{"compound": "ordered W0.75Mo0.25Si2", "space_group": "P2/m, No. 10", "method": "PET-MAD-S 1.6 (machine-learned potential)", "lowest zone-centre optic mode frequency (negative when imaginary) [1/cm]": 143.9}
{"compound": "zinc-blende cadmium(II) telluride", "space_group": "F-43m, No. 216", "system": "ε_[001] = +2.4%, uniaxial", "method": "PET-OMat-S+D3(BJ) (machine-learned potential)", "lowest zone-centre optic mode frequency (negative when imaginary) [1/cm]": 138.6}
{"compound": "TaWSi2", "space_group": "P4/mmm, No. 123", "method": "GGA-PBE", "lowest zone-centre optic mode frequency (negative when imaginary) [1/cm]": -83.69}
{"compound": "Fe2IrPd", "space_group": "P4/mmm, No. 123", "method": "MACE-MPA-0 (machine-learned potential)", "remark": "not the ground state", "lowest zone-centre optic mode frequency (negative when imaginary) [1/cm]": 83.22}
{"compound": "LiH2OCl", "space_group": "Cmcm, No. 63", "method": "WC", "lowest zone-centre optic mode frequency (negative when imaginary) [1/cm]": 87.36}
{"compound": "gallium(III) arsenide (GaAs)", "space_group": "P6_3/mmc, No. 194", "method": "GFN1-xTB (tight binding)", "remark": "doubtful: it relaxed to a cell whose proportions differ from the given one's by over 8%", "lowest zone-centre optic mode frequency (negative when imaginary) [1/cm]": -82.10}
{"compound": "Ga4PN3", "space_group": "P-43m, No. 215", "method": "GGA-PBE", "lowest zone-centre optic mode frequency (negative when imaginary) [1/cm]": 148.4}
{"compound": "MoSi2-type Au2Al", "system": "at 16 GPa", "method": "GGA-PBEsol", "lowest zone-centre optic mode frequency (negative when imaginary) [1/cm]": 116.1}
{"compound": "TaSe2", "system": "sheet, +1.5% uniaxial strain along a shortest lattice vector", "method": "LDA", "lowest zone-centre optic mode frequency (negative when imaginary) [1/cm]": 134.9}
{"compound": "YAl3Ga2N6", "space_group": "P3m1, No. 156", "system": "under biaxial strain of -3.6% in the (0001) plane", "method": "PET-OMat-S (machine-learned potential)", "lowest zone-centre optic mode frequency (negative when imaginary) [1/cm]": 83.83}
{"compound": "2H-copper(I) aluminate", "space_group": "P6_3/mmc, No. 194", "system": "[0001] axis strained by -4.5%, remaining dimensions unchanged", "method": "GGA-PBEsol", "lowest zone-centre optic mode frequency (negative when imaginary) [1/cm]": 30.63}
{"compound": "Hf2ZrWC4", "space_group": "C2/m", "method": "PET-OMat-S (machine-learned potential)", "lowest zone-centre optic mode frequency (negative when imaginary) [1/cm]": 93.68}
{"compound": "Ba2TaSnO6", "space_group": "P4/mmm, No. 123", "method": "SevenNet-0 (machine-learned potential)", "lowest zone-centre optic mode frequency (negative when imaginary) [1/cm]": 73.06}
{"compound": "KLaTiO4", "space_group": "P4/nmm, No. 129", "system": "at 5 GPa", "method": "GGA-PBEsol", "lowest zone-centre optic mode frequency (negative when imaginary) [1/cm]": 65.66, "orientationally averaged electronic relative permittivity εr,∞": 4.619, "n_avg (long-wavelength limit, mean over directions)": 2.149, "birefringence Δn (ne − no)": -0.117}
{"compound": "Ga2AlAs3", "space_group": "Imm2", "system": "+1.6% uniaxial strain along [010]", "method": "PET-OMat-S (machine-learned potential)", "lowest zone-centre optic mode frequency (negative when imaginary) [1/cm]": 76.56}
{"compound": "HfPtSe4", "space_group": "P2/m, No. 10", "method": "rVV10", "lowest zone-centre optic mode frequency (negative when imaginary) [1/cm]": -73.90}